Calculated properties

## GeTiO3 (space group Amm2)
MS2 results
CBM effective mass: 1.06 m0

## In5N4Sb (space group R3m)
MACE-MPA-0 (machine-learned potential) results
remark: without LO-TO splitting
maximum zone-center phonon frequency (no LO-TO splitting): 559 cm^-1

## Cs2SnH5F (space group I4mm)
SCAN results
reciprocal of the direction-averaged inverse hole effective mass: 1.450 m0

## TaNb3B4 (space group Pm-3m), uniaxially strained by +0.8% along [110]
SG4 results
mean atomic volume: 12.0 Å3/atom

## Mn2CoMg (space group F-43m)
WC results
remark: not the ground state
total magnetic moment per atom: 1.77 μB per atom

## In5AlP4Sb2 (space group Cm), uniaxially strained by -0.5% along [010]
optPBE-vdW results
calculated VBM–CBM gap: 0.00 eV

## AsH4Br (space group P4/nmm)
EV93 results
CBM effective mass: 0.70 m0

## PdCo6 (space group C2/m)
EAM (force field) results
G_Hill: 53.94 GPa
VRH-averaged elastic modulus E: 146.7 GPa
isotropic Poisson ratio (VRH): 0.360
longitudinal wave velocity of the polycrystalline aggregate: 5.166 km/s
transverse acoustic velocity vT in polycrystalline form: 2.416 km/s
ΘD (elastic): 355.6 K